Calculated properties

crystal; case; theory; remark; atoms-in-molecules (AIM) charge on the P undergoing attack [e]; Bader charge of the leaving oxygen [e]
P-doped amorphous SiO2 (PSG) with eight Si atoms for every P atom (simulation cell Si₃₂P₄O₇₄); reaction P-O + H2 → P-H + H-O of one molecule with one P-O bond, at one 1.58 Å bond picked for a low transition state, with the attacked P bonded to 4 O, and the leaving O to 1 P and 1 Si at an angle of 143° to the bond, before the molecule comes; r²SCAN+rVV10; the glass is a bond-switching model; 3.77; -1.61